Computed values

Crystal	System	Method	Remark	Result
interstitial H in amorphous In-Ga-Mg oxide (In:Ga:Mg = 1:1:1)	154-atom sample no. 2	r2SCAN + transition-state theory	a learned potential made the glass; the activation energy is too high, to judge by measurements on In-Ga-Zn oxides	base-10 logarithm of the defect diffusivity in cm²/s at 100 °C in the +1 charge state -15.5; base-10 logarithm of the defect diffusivity in cm²/s at 200 °C in the +1 charge state -13.0; base-10 logarithm of the defect diffusivity in cm²/s at 300 °C in the +1 charge state -11.3; base-10 logarithm of the defect diffusivity in cm²/s at 400 °C in the +1 charge state -10.1
H at an interstitial site in amorphous In-Ga-Zn oxide (In:Ga:Zn = 5:1:6 at. ratio)	structure 6, 162 atoms per cell	r2SCAN + transition-state theory	a learned potential made the glass; the activation energy is too high, to judge by measurements	base-10 logarithm of the defect diffusivity in cm²/s at 100 °C in the +1 charge state -14.0; base-10 logarithm of the defect diffusivity in cm²/s at 200 °C in the +1 charge state -11.6; base-10 logarithm of the defect diffusivity in cm²/s at 300 °C in the +1 charge state -9.9
interstitial H in amorphous InGaZnO4 (cooled at 3 K/ps)	mean over samples	DD-PBE0 + transition-state theory with r2SCAN prefactors	a learned potential made the glass; the activation energy is too high, to judge by measurements	base-10 logarithm of the defect diffusivity in cm²/s at 100 °C in the +1 charge state -17.6; base-10 logarithm of the defect diffusivity in cm²/s at 200 °C in the +1 charge state -14.2
interstitial H in amorphous In-W oxide (In:W = 5:1)	165-atom sample no. 6	DD-PBE0 + transition-state theory with r2SCAN prefactors	a learned potential made the glass; the activation energy is too high, to judge by measurements on In-Ga-Zn oxides	lg(D / cm² s⁻¹) at 200 °C, Fermi level at E_C, with trapping at charge -1 -15.8; lg(D / cm² s⁻¹) at 400 °C, Fermi level at E_C, with trapping at charge -1 -11.1
V_O in a-In-Zn-O (In:Zn = 1:2)	sample average	HSE06 + transition-state theory with r2SCAN prefactors	a learned potential made the glass; not checked against measurements	base-10 logarithm of the defect diffusivity in cm²/s at 100 °C in the +2 charge state -17.9; base-10 logarithm of the defect diffusivity in cm²/s at 200 °C in the +2 charge state -14.4
interstitial H in amorphous In-Zn oxide (In:Zn = 5:1)	174-atom sample no. 7	r2SCAN + transition-state theory	a learned potential made the glass; the activation energy is too high, to judge by measurements	base-10 logarithm of the defect diffusivity in cm²/s at 200 °C in the +1 charge state -13.7; base-10 logarithm of the defect diffusivity in cm²/s at 300 °C in the +1 charge state -11.7; base-10 logarithm of the defect diffusivity in cm²/s at 400 °C in the +1 charge state -10.2
H at an interstitial site in amorphous In-Ga-Zn oxide (In:Ga:Zn = 5:1:3 at. ratio)	sample average	HISS + transition-state theory with r2SCAN prefactors	a learned potential made the glass; the activation energy is too high, to judge by measurements	lg(D / cm² s⁻¹) at 100 °C, Fermi level at E_C, with trapping at charge -1 -20.0; lg(D / cm² s⁻¹) at 200 °C, Fermi level at E_C, with trapping at charge -1 -16.0; lg(D / cm² s⁻¹) at 300 °C, Fermi level at E_C, with trapping at charge -1 -13.4; lg(D / cm² s⁻¹) at 400 °C, Fermi level at E_C, with trapping at charge -1 -11.6
H at an interstitial site in amorphous In-Si-Zn oxide (In:Si:Zn = 3:1:2 at. ratio)	structure 1, 145 atoms per cell	HISS + transition-state theory with r2SCAN prefactors	a learned potential made the glass; the activation energy is too high, to judge by measurements on In-Ga-Zn oxides	base-10 logarithm of the defect diffusivity in cm²/s at 100 °C in the +1 charge state -19.3; base-10 logarithm of the defect diffusivity in cm²/s at 200 °C in the +1 charge state -15.4; base-10 logarithm of the defect diffusivity in cm²/s at 300 °C in the +1 charge state -12.9; base-10 logarithm of the defect diffusivity in cm²/s at 400 °C in the +1 charge state -11.1
H at an interstitial site in amorphous In-Ga oxide (In:Ga = 2:1 at. ratio)	structure 3, 180 atoms per cell	HSE06 (relaxed in HSE06) + transition-state theory with r2SCAN prefactors	a learned potential made the glass; the activation energy is too high, to judge by measurements	base-10 logarithm of the defect diffusivity in cm²/s at 100 °C in the +1 charge state -18.6; base-10 logarithm of the defect diffusivity in cm²/s at 200 °C in the +1 charge state -14.9; base-10 logarithm of the defect diffusivity in cm²/s at 300 °C in the +1 charge state -12.5; base-10 logarithm of the defect diffusivity in cm²/s at 400 °C in the +1 charge state -10.9
H at an interstitial site in amorphous In-Si oxide (In:Si = 14:1 at. ratio)	structure 6, 152 atoms per cell	HSE06 + transition-state theory with r2SCAN prefactors	a learned potential made the glass; the activation energy is too high, to judge by measurements on In-Ga-Zn oxides	base-10 logarithm of the defect diffusivity in cm²/s at 100 °C in the +1 charge state -18.8; base-10 logarithm of the defect diffusivity in cm²/s at 200 °C in the +1 charge state -15.0; base-10 logarithm of the defect diffusivity in cm²/s at 300 °C in the +1 charge state -12.7; base-10 logarithm of the defect diffusivity in cm²/s at 400 °C in the +1 charge state -11.0
interstitial H in amorphous Ga-Zn oxide (Ga:Zn = 1:2)	156-atom sample no. 5	DD-PBE0 + transition-state theory with r2SCAN prefactors	a learned potential made the glass; the activation energy is too high, to judge by measurements	lg(D / cm² s⁻¹) at 100 °C, Fermi level at E_C, with trapping at charge -1 -31.4; lg(D / cm² s⁻¹) at 200 °C, Fermi level at E_C, with trapping at charge -1 -25.2; lg(D / cm² s⁻¹) at 300 °C, Fermi level at E_C, with trapping at charge -1 -21.1; lg(D / cm² s⁻¹) at 400 °C, Fermi level at E_C, with trapping at charge -1 -18.3
H at an interstitial site in amorphous In-Hf-Zn oxide (In:Hf:Zn = 3:1:2 at. ratio)	sample average	HISS + transition-state theory with r2SCAN prefactors	a learned potential made the glass; the activation energy is too high, to judge by measurements on In-Ga-Zn oxides	lg(D / cm² s⁻¹) at 100 °C, Fermi level at E_C, with trapping at charge -1 -21.5; lg(D / cm² s⁻¹) at 200 °C, Fermi level at E_C, with trapping at charge -1 -17.2; lg(D / cm² s⁻¹) at 300 °C, Fermi level at E_C, with trapping at charge -1 -14.4; lg(D / cm² s⁻¹) at 400 °C, Fermi level at E_C, with trapping at charge -1 -12.4